| Compound | Case | Theory | Remark | Quadrupole coupling C_Q of ⁷¹Ga [MHz] | Field-gradient asymmetry η |
|---|---|---|---|---|---|
| a-In-Ga-O (cation ratio In:Ga = 1:5) | Ga atom (bonded to 4 O; 3.19 Å from the defect) at an O vacancy holding one H (charge -1; as H on metal; the missing O was bonded to 4 Ga; nearest metals Ga at 1.4 Å, Ga at 1.8 Å, Ga at 2.3 Å, Ga at 2.5 Å and Ga at 3.3 Å) | r2SCAN | such values missed their lab check; a learned potential made the glass; it may ionize in a larger cell; metals trap two of the electrons, and in HSE06 such forms are almost never as stable as charge +1 | 20.7 | 0.19 |